Calculated properties

Calculations on the band of the antisymmetric W-O stretch of O bonded to three W (the higher in wavenumber of 2 such; 8 modes per cell) on W(110) with 0.5 ML O in threefold hollows, (2×1) (computational cell 1.1 nm² in area) with rev-vdW-DF2 (remark: not checked against measurements) yield an IR intensity per cell with the field normal to the surface of 0.8 km/mol.